Crystal, Method, Remark, Result
amorphous Hf31Al29Ti26Ta14 oxide, r²SCAN, a learned potential made the glass, static dielectric constant 17.685
amorphous (HfO2)0.706(La2O3)0.176(SiO2)0.118, r2SCAN+rVV10, a learned potential made the glass, electronic dielectric constant 4.10; static dielectric constant 19.5
amorphous (Al2O3)0.92(Sc2O3)0.08, r2SCAN+rVV10, a learned potential made the glass, harmonic heat capacity (500 K) 0.993 J/(g K); harmonic heat capacity (600 K) 1.05 J/(g K)
amorphous As8Sb18Te47Se27, r2SCAN+rVV10, a learned potential made the glass, harmonic heat capacity (100 K) 0.185 J/(g K); harmonic heat capacity (150 K) 0.206 J/(g K); harmonic heat capacity (200 K) 0.215 J/(g K); harmonic heat capacity (250 K) 0.220 J/(g K); harmonic heat capacity (300 K) 0.222 J/(g K); harmonic heat capacity (400 K) 0.225 J/(g K)
amorphous (SiO2)0.684(Al2O3)0.23(B2O3)0.086, r2SCAN+rVV10, a learned potential made the glass, density 2.362 g/cm³; Young's modulus 75.648 GPa; mean coordination of the cations 3.968; mean bond length 1.654 Å; formation energy -2.952 eV/atom
amorphous Si27As7Sb8Se58, r2SCAN+rVV10, a learned potential made the glass, electronic dielectric constant 6.03; static dielectric constant 8.26
amorphous As9Sb19Se72, r2SCAN+rVV10, a learned potential made the glass; this method failed its lab check; its conductivities tend to be low, Allen-Feldman thermal conductivity at 300 K 0.148 W/(m K); thermal diffusivity at 300 K 0.112 mm²/s
amorphous Ge32Te60Se8, r2SCAN+rVV10, a learned potential made the glass; this method failed its lab check; its conductivities tend to be low, Allen-Feldman thermal conductivity (100 K) 0.125 W/(m K); Allen-Feldman thermal conductivity (150 K) 0.130 W/(m K); Allen-Feldman thermal conductivity (200 K) 0.132 W/(m K); Allen-Feldman thermal conductivity (250 K) 0.133 W/(m K); Allen-Feldman thermal conductivity (400 K) 0.134 W/(m K); Allen-Feldman thermal conductivity (500 K) 0.134 W/(m K)